{"compound": "Pb4S3Se", "space_group": "P2/m", "system": "neutral Se-on-S antisite (site 1 of 3), 32-atom cell, from the pure elements", "method": "SevenNet-l3i5 (machine-learned potential)", "remark": "doubtful: it includes the strain energy of another functional's geometry", "E_f [eV]": 0.06}